DFT results

Calculations on Ir2AuZn3 in Cmmm with HSE06 yield a DOS within ~0.4 eV of EF of 0.165 states/eV per atom. With r2SCAN, we obtain for ZnGeSe in P3m1 a DOS within ~0.4 eV of EF of 0.333 states/eV per atom. With LDA, we obtain for carbon incorporated on the nitrogen sublattice (next to 3 Hf and 3 V) in HfV3Ga2N2 in P3m1 (1 in 8) a DOS within ~0.4 eV of EF of 0.667 states/eV per atom and a maximum local spin moment of 0.004 Bohr magnetons. With PBEsol, we obtain for Ag2NiAu in Cmmm a DOS within ~0.4 eV of EF of 0.913 states/eV per atom, a Hill-averaged shear modulus GH of 42.52 GPa, an isotropic Young's modulus in the Voigt–Reuss–Hill (VRH) scheme of 116.8 GPa, a νH of 0.373, a longitudinal acoustic velocity (polycrystalline average) of 4.027 km s⁻¹ and an aggregate shear-wave velocity VS of 1.812 km s⁻¹. With r2SCAN, we obtain for SrIrZnO5 in C2/c a DOS within ~0.4 eV of EF of 0.216 states/eV per atom, a spin polarization near the Fermi level of 30.43 % and a maximum local spin moment of 1.272 Bohr magnetons. Calculations on manganese incorporated on the iron sublattice (site 2 of 5) in Fe5Co3B8 in Pmm2 (10% Mn) with PBEsol yield a DOS within ~0.4 eV of EF of 0.669 states/eV per atom, a spin polarization near the Fermi level of -27.66 %, a M_tot per cell of 10.13 Bohr magnetons and a maximum local spin moment of 1.720 Bohr magnetons. With r2SCAN+SOC, we obtain for Ge substituting for Al (next to 6 Al, 2 Cu, 2 Ti and 2 W) in Ti2WCuAl8 in Amm2 (1 in 24) a DOS within ~0.4 eV of EF of 0.414 states/eV per atom. With HSE06, we obtain for barium incorporated on the strontium sublattice in Sr2CaInN in P4/mmm (1 in 12) a DOS within ~0.4 eV of EF of 0.639 states/eV per atom. Calculations on titanium incorporated on the tungsten sublattice in CrWN2 in Cm (1 in 8) with r2SCAN yield a DOS within ~0.4 eV of EF of 0.325 states/eV per atom, a M_tot per cell of 0.085 Bohr magnetons and a maximum local spin moment of 2.872 Bohr magnetons. With PBEsol+SOC, we obtain for tantalum incorporated on the molybdenum sublattice in MoAgCl6 in R-3 (1 in 4) a DOS within ~0.4 eV of EF of 0.394 states/eV per atom, a M_tot per cell of 2.991 Bohr magnetons, a maximum local spin moment of 0.869 Bohr magnetons and a maximum on-site orbital magnetic moment (absolute value) of 0.126 Bohr magnetons. Calculations on neutral interstitial nitrogen in Ti3Mo2Al in P4/mmm (24-atom cell) with HSE06 yield a DOS within ~0.4 eV of EF of 0.656 states/eV per atom. With LDA, we obtain for La2Pt2GaGe5 in Amm2 a DOS within ~0.4 eV of EF of 0.331 states/eV per atom. Calculations on silicon incorporated on the antimony sublattice in enargite-type Cu3SbS4 (1 in 4) with HSE06 yield a DOS within ~0.4 eV of EF of 0.268 states/eV per atom. Calculations on MoWPt2 in C2/m with WC yield a DOS within ~0.4 eV of EF of 0.658 states/eV per atom. Calculations on a neutral calcium vacancy in Ca2AgIn8 in P4/mmm (33-atom cell) with HSE06 yield a DOS within ~0.4 eV of EF of 0.376 states/eV per atom. With HSE06, we obtain for a neutral titanium-on-zirconium antisite defect in ZrTiZn4 in F-43m (24-atom cell) a DOS within ~0.4 eV of EF of 0.322 states/eV per atom, a spin polarization near the Fermi level of 1.99 %, a M_tot per cell of 11.19 Bohr magnetons and a maximum local spin moment of 1.528 Bohr magnetons. Calculations on a neutral Y vacancy (next to 4 Ge and 8 Zn) in Y2Zn3Ge in Fmmm (36-atom cell) with PBEsol yield a DOS within ~0.4 eV of EF of 0.500 states/eV per atom. Calculations on the neutral palladium self-interstitial in MgPd4As2 in P1 (28-atom cell) with HSE06 yield a DOS within ~0.4 eV of EF of 0.262 states/eV per atom. Calculations on Mo8AlCdGe2C4 in Imm2 with r2SCAN+rVV10 yield a DOS within ~0.4 eV of EF of 0.513 states/eV per atom. Calculations on V3Mo2Al in P4/mmm with LDA yield a DOS within ~0.4 eV of EF of 0.913 states/eV per atom. Calculations on a neutral nickel-on-selenium antisite defect in Ni3Bi2Se2 in I213 (28-atom cell) with r2SCAN yield a DOS within ~0.4 eV of EF of 0.457 states/eV per atom. Calculations on iridium incorporated on the gold sublattice (next to 10 Au and 2 Sn) in zeta′-Au5Sn (1 in 20) with vdW-DF-cx (remark: doubtful) yield a DOS within ~0.4 eV of EF of 0.350 states/eV per atom. Calculations on a neutral N interstitial in Ta3Ti2VC6 in P-1 (24-atom cell) with rMS-RPBEl yield a DOS within ~0.4 eV of EF of 0.330 states/eV per atom. Calculations on the neutral titanium self-interstitial in HfTi5AlC3 in R3m (40-atom cell) with PBEsol yield a DOS within ~0.4 eV of EF of 0.565 states/eV per atom. With MGGAC, we obtain for VGe2 in P6222 a DOS within ~0.4 eV of EF of 0.475 states/eV per atom. Calculations on vanadium incorporated on the silicon sublattice in nickel disilicide in Fm-3m (6.25% V) with LDA yield a DOS within ~0.4 eV of EF of 0.399 states/eV per atom. With HSE06, we obtain for a neutral copper vacancy in Co3CuAl2 in P4mm (24-atom cell) a DOS within ~0.4 eV of EF of 0.295 states/eV per atom, a spin polarization near the Fermi level of -18.39 %, a M_tot per cell of 18.92 Bohr magnetons and a maximum local spin moment of 1.905 Bohr magnetons. With HSE06, we obtain for a neutral zinc vacancy (4-fold site) in Sr2Zn3Ga5 in P-4m2 (30-atom cell) a DOS within ~0.4 eV of EF of 0.292 states/eV per atom. With r2SCAN+SOC, we obtain for BaPt3Cu2 in P6/mmm a DOS within ~0.4 eV of EF of 0.495 states/eV per atom. Calculations on a neutral barium vacancy in Ba3MgY3Se8 in R-3m (30-atom cell) with PBEsol yield a DOS within ~0.4 eV of EF of 0.013 states/eV per atom. Calculations on ScSbTe in Pnma with PBEsol yield a DOS within ~0.4 eV of EF of 0.125 states/eV per atom, a Hill-averaged shear modulus GH of 42.65 GPa, an isotropic Young's modulus in the Voigt–Reuss–Hill (VRH) scheme of 106.4 GPa, a νH of 0.247, a longitudinal acoustic velocity (polycrystalline average) of 4.371 km s⁻¹ and an aggregate shear-wave velocity VS of 2.533 km s⁻¹. Calculations on a neutral Y interstitial in Y3Pt4Ge4 in C2/m (33-atom cell) with PBEsol yield a DOS within ~0.4 eV of EF of 0.378 states/eV per atom.